DFT results

Calculations on Ba3PoO6 (P21/c, monoclinic) with r2SCAN + SOC yield a magnitude of the valence-band spin splitting of 0.00 meV, a valence-band spin-splitting coefficient α of 0.00 eV Å, a spin splitting of the conduction band of 0.00 meV and a k-linear conduction-band spin-splitting coefficient of 0.00 eV Å.
Calculations on Cr6CaS8 (R-3, rhombohedral) with DFT (r2SCAN) yield a number of 3d electrons per chromium atom in filled states of 4.9, a chromium 3d band centre (filled states only, Fermi level at zero) of -2.76 eV, a number of 3p electrons per sulfur atom in filled states of 4.8 and a sulfur 3p band centre (filled states only, Fermi level at zero) of -4.10 eV.
Calculations on RbNaZrCl6 (P-31c) with r2SCAN+rVV10 yield an electron band mass of 18.00 m0.
With DFT (r2SCAN), we obtain for CH3OSCl (P21/c, monoclinic) a r2SCAN Eg w/o SOC of 2.35 eV.